DFT results

| compound | space group | system | method | result |
|---|---|---|---|---|
| HfS2Se2Zr | #156 | +2.4% biaxial strain parallel to (0001) | PET-MAD-S 1.6+D3(BJ) (machine-learned potential) | volume 24.7 A^3/atom |
| CdF12Ni3Rb4 | #166 | - | r2SCAN | net spin moment 0.30 μ_B/atom |
| GaHgInTe4 | #82 | +1.5% biaxial strain parallel to (001) | PBE | lowest zone-centre optic mode frequency (negative when imaginary) 38.04 cm⁻¹ |
| BaClGe2Hf | #9 | under uniaxial strain of -2.4% in the [100] direction | r2SCAN | density of states within about 0.2 eV of the Fermi energy 0.387 states/eV per atom; strain-induced change in total energy 3.114 meV/atom; uniaxial stress (tension positive) -1.379 GPa |
| GeSb | Fm-3m | +3% biaxial strain in the (001) plane, other dimensions held | r2SCAN | average Fermi velocity 14.07 10⁵ m/s; strain-induced change in total energy 22.50 meV/atom; average in-plane stress (tensile positive) 4.449 GPa |
| L12 Pt3Sn | #221 | -2.25% biaxial strain parallel to (110) | PW91 | density of states within about 0.2 eV of the Fermi energy 0.308 states/eV per atom; average Fermi velocity 3.032 10⁵ m/s; strain-induced change in total energy 12.85 meV/atom; average in-plane stress (tensile positive) -5.200 GPa |
| HfO6Sr2Ti | #38 | -3% biaxial strain in (001), no Poisson relaxation | SevenNet-0 (machine-learned potential) | strain-induced change in total energy 28.86 meV/atom; average in-plane stress (tensile positive) -12.30 GPa |
| Cd7HgSe6Te2 | #38 | - | Stillinger-Weber (force field) | bulk modulus B 50 GPa |